DFT results

W2S3Se [P3m1]
functional: GFN1-xTB (tight binding)
bulk modulus: 62 GPa

PbCo4Fe2Si [R-3m], +1% equibiaxial strain in (0001)
functional: PET-OMat-S (machine-learned potential)
strain energy: 2.018 meV/atom
half-trace of the in-plane stress tensor (compression negative): 2.542 GPa

SnZn2GeN4 [Pc], -1.5% equibiaxial strain in (010)
functional: HSE03
calculated E_gap: 1.75 eV

ordered Sn0.25Si0.75O2 [Immm]
functional: HSE06@PBE
calculated minimum direct band gap: 5.225 eV